Li2Si2O5 in Ccc2, #37 by GLLB-SC -> mean electron mass 0.60 electron masses
MoO3 in Cmcm, #63 by PBE -> calculated band gap 0.0 eV [experiment: MoO3 (Pnma): band gap 2.9 eV (crystalline)]
ZnPtSr in Ima2, #46, (001)-plane biaxial strain: +0.8% by SevenNet-l3i5 (machine-learned potential) -> energy relative to the unstrained cell 0.788 meV/atom, mean in-plane stress, positive in tension 0.698 GPa
Ni3Ru in R-3m by r²SCAN+rVV10 (remark: doubtful: it includes the strain energy of another functional's geometry) -> energy of formation 0.2 eV per atom